1. Pd5B (P21/c), (010) surface: r2SCAN (remark: on (010), C next to Pd, O to B) barrier to splitting gaseous CO2 in r2SCAN 0.39 eV, barrier to splitting adsorbed CO2 in r2SCAN 0.60 eV, transition-state energy for splitting CO2 in r2SCAN 0.39 eV
2. In<sub>6</sub>Rh<sub>3</sub>Te (100) surface (Fmm2): r2SCAN (remark: on (100), C next to Rh, O to In) barrier to splitting gaseous CO2 in r2SCAN 0.70 eV, barrier to splitting adsorbed CO2 in r2SCAN 0.86 eV, transition-state energy for splitting CO2 in r2SCAN 0.70 eV, energy of CO2's fragments side by side in r2SCAN -0.46 eV
3. In<sub>8</sub>Rh<sub>3</sub>Li<sub>5</sub> (110) surface (Pm-3m): r2SCAN (remark: on the Li3RhIn4 side of (110), C next to Li and Rh, O to In and Li) barrier to splitting gaseous CO2 in r2SCAN 0.01 eV, barrier to splitting adsorbed CO2 in r2SCAN 0.94 eV, transition-state energy for splitting CO2 in r2SCAN 0.01 eV
4. Cu<sub>12</sub>Bi<sub>20</sub>Y<sub>2</sub>KO<sub>24</sub>Se<sub>10</sub> (001) surface (P4mm): r2SCAN (remark: on the K side of (001), with the saddle 0.20 eV below the gas) barrier to splitting gaseous CO2 in r2SCAN 0.00 eV
5. GaIn<sub>5</sub>Rh<sub>3</sub>Te (101) surface (Fmm2): r2SCAN (remark: on the In2Ga side of (101), C next to Rh, O to Ga and In) barrier to splitting gaseous CO2 in r2SCAN 0.43 eV, barrier to splitting adsorbed CO2 in r2SCAN 0.66 eV, transition-state energy for splitting CO2 in r2SCAN 0.43 eV
6. Pd<sub>4</sub>B (001) surface (Pm): r2SCAN (remark: on the B side of (001), C next to Pd, O to B) barrier to splitting gaseous CO2 in r2SCAN 0.39 eV, energy of CO2's fragments side by side in r2SCAN -0.90 eV
7. MgCr2Pt9 (P4/mmm), (113) surface: r2SCAN (remark: on (113), C next to Pt, O to Cr) barrier to splitting gaseous CO2 in r2SCAN 0.42 eV, barrier to splitting adsorbed CO2 in r2SCAN 1.19 eV, transition-state energy for splitting CO2 in r2SCAN 0.42 eV, energy of CO2's fragments side by side in r2SCAN -0.41 eV
8. BiSnCo<sub>3</sub> (001) surface (Pnma): r2SCAN (remark: on (001), next to Co) barrier to splitting gaseous CO2 in r2SCAN 1.05 eV, energy of CO2's fragments side by side in r2SCAN -0.55 eV
9. NaPdSn (Pnma), (101) surface: r2SCAN (remark: on (101), C next to Na and Pd, O to Na and Sn) barrier to splitting gaseous CO2 in r2SCAN 0.72 eV, barrier to splitting adsorbed CO2 in r2SCAN 1.73 eV, transition-state energy for splitting CO2 in r2SCAN 0.72 eV
10. In<sub>8</sub>Cu<sub>4</sub>Rh<sub>3</sub>Li (110) surface (Pm-3m): r2SCAN (remark: on the LiRhCu2In4 side of (110), C next to Li and Rh, O to In and Li) barrier to splitting gaseous CO2 in r2SCAN 0.12 eV, barrier to splitting adsorbed CO2 in r2SCAN 1.06 eV, transition-state energy for splitting CO2 in r2SCAN 0.12 eV
11. Pd6B (Pmn21), (001) surface: r2SCAN (remark: on the B side of (001), C next to Pd, O to B) barrier to splitting gaseous CO2 in r2SCAN 0.38 eV
12. In<sub>8</sub>Te (01-13) surface (P-3m1): r2SCAN (remark: on (01−13), next to In) barrier to splitting gaseous CO2 in r2SCAN 1.34 eV, barrier to splitting adsorbed CO2 in r2SCAN 1.45 eV, transition-state energy for splitting CO2 in r2SCAN 1.34 eV